{"formula": "Al5InP6", "sg": "P3m1", "case": "lattice fixed to that of InAl5As6", "xc": "DFT (PBEsol)", "static dielectric constant": 12.1}
{"formula": "ordered W0.5Mo0.5S2", "sg": "P-6m2", "xc": "PBE+D3(BJ)", "static dielectric constant": 12.3}